Simulation summary

Compound & Symmetry & Functional & c-axis hole effective mass [m_0] & Effective hole mass parallel to b [m_0] & Hole effective mass along [100] [m_0] \\
\hline
WMoO4 & Cmmm & r²SCAN+U & 1.2 & 1.3 & 4.2 \\